Computed values

When NiAg3F6 in Pmma is calculated with r2SCAN+U, the ρ_calc is 5.79 g/cm3 and the ΔE vs. competing phases is 88 meV atom⁻¹.

When AgKS in P6_3/mmc is calculated with r2SCAN, the ΔHf is -0.80 eV atom⁻¹.

We ran PBE on Cs2O in P4/nmm and found that its net magnetization is 0.00 μB per atom.

When TcTiPb2O6 in Amm2 is calculated with r2SCAN+U, the maximum on-site magnetic moment is 1.50 Bohr magnetons, the volume magnetization μ0M is 0.00 T and the energetic preference for ferromagnetism over the lowest-lying alternative ordering is -319 meV per magnetic atom.

We ran r2SCAN on AuNiGdLa in Amm2 and found that its maximum on-site magnetic moment is 7.19 Bohr magnetons, its volume magnetization μ0M is 0.93 T, its unsigned degree of spin polarisation at EF is 8 % and its energetic preference for ferromagnetism over the lowest-lying alternative ordering is 12 meV per magnetic atom.

When NiI in F-43m is calculated with r2SCAN+rVV10, the average volume per atom is 24.2 Å³ per atom.

We ran PBE on PtPdFe in Imm2 and found that its ρ_calc is 13.60 g/cm3, its ΔE vs. competing phases is 13 meV atom⁻¹, its cohesive energy Ec is 4.88 eV atom⁻¹ and its D(EF) is 0.70 per eV per atom.

When VPS3 in C2/m is calculated with r2SCAN+rVV10, the maximum on-site magnetic moment is 2.23 Bohr magnetons, the volume magnetization μ0M is 0.00 T and the energetic preference for ferromagnetism over the lowest-lying alternative ordering is -283 meV per magnetic atom.

We ran r2SCAN on CdSO3 in P2_1/c and found that its ρ_calc is 4.60 g/cm3, its ΔE vs. competing phases is 106 meV atom⁻¹ and its cohesive energy Ec is 3.86 eV atom⁻¹.

When MgPd4Be3 in P4/mmm is calculated with r2SCAN, the ρ_calc is 8.08 g/cm3, the ΔE vs. competing phases is 1 meV atom⁻¹, the cohesive energy Ec is 4.30 eV atom⁻¹ and the D(EF) is 0.21 per eV per atom.

We ran r2SCAN+U on Ir2CrO6 in P4_2/mnm and found that its ρ_calc is 9.49 g/cm3 and its D(EF) is 0.236 per eV per atom.

When Pa2GeAs2 in P4/nmm is calculated with r2SCAN, the average volume per atom is 22.8 Å³ per atom.

We ran r2SCAN+rVV10 on Nb2CsO4F3 in Fmm2 and found that its net magnetization is 0.00 μB per atom.

We ran PBE on Y8Si3I8 in R-3m and found that its ΔHf is -1.14 eV atom⁻¹.

We ran PBE on Ni4Ti3 in R-3 and found that its net magnetization is 0.00 μB per atom.

When CoS in Fm-3m is calculated with r2SCAN, the maximum on-site magnetic moment is 0.99 Bohr magnetons, the volume magnetization μ0M is 0.00 T, the unsigned degree of spin polarisation at EF is 0.0 % and the energetic preference for ferromagnetism over the lowest-lying alternative ordering is -20 meV per magnetic atom.

When Cu2KClF5 in Cc is calculated with r2SCAN+rVV10, the max. AM spin splitting is 0.25 eV, the mean altermagnetic band splitting is 0.086 eV and the energy of the lowest non-altermagnetic order relative to the lowest altermagnetic order is 2.9 meV per magnetic atom.

When AgF in P6_3/mmc is calculated with r2SCAN, the ΔHf is -1.16 eV atom⁻¹. In experiments on AgF (Fm-3m), the formation enthalpy is -204.6 kJ/mol, or -1.06 eV/atom (298 K).

We ran HSE06 on AlCsTe2 in C2/c and found that its calculated Eg^dir is 3.09 eV.

We ran r2SCAN on Pt5Ir3Ni4Hf4 in Cmmm and found that its calculated VBM–CBM gap is 0.00 eV.

When Ta4Ni2O11 in P1 is calculated with PBE, the average volume per atom is 12.6 Å³ per atom.

When PbAgSeF in R-3m is calculated with r2SCAN+rVV10, the net magnetization is 0.00 μB per atom.

We ran r2SCAN on Ni3Cm4O9 in C2/m and found that its average volume per atom is 12.8 Å³ per atom.

We ran HSE06 on Rb2NaSbCl6 in Fm-3m and found that its calculated VBM–CBM gap is 3.89 eV.

We ran r2SCAN+rVV10 on NaPbTiOsO6 in F-43m and found that its ρ_calc is 7.98 g/cm3, its ΔE vs. competing phases is 28 meV atom⁻¹, its cohesive energy Ec is 5.50 eV atom⁻¹ and its D(EF) is 0.09 per eV per atom.

When NbThO4F in Pnma is calculated with r2SCAN, the ΔHf is -3.52 eV atom⁻¹.

We ran evGW0 on MgSO4·H2O in C2/c and found that its calculated VBM–CBM gap is 10.09 eV.

We ran r2SCAN on TaSeBr in C2/m and found that its ρ_calc is 7.40 g/cm3, its ΔE vs. competing phases is 26 meV atom⁻¹ and its cohesive energy Ec is 4.89 eV atom⁻¹.

When TaLa2N2 in P4/nmm is calculated with r2SCAN, the ρ_calc is 8.66 g/cm3, the cohesive energy Ec is 6.25 eV atom⁻¹ and the D(EF) is 0.51 per eV per atom.

We ran r2SCAN+D4 on BiF5 in I4/mcm and found that its ΔHf is -1.72 eV atom⁻¹.

We ran PBE on SnRh3B in Pm-3m and found that its ΔHf is -0.38 eV atom⁻¹.

We ran r2SCAN on BeCaC in P6_3/mmc and found that its net magnetization is 0.00 μB per atom.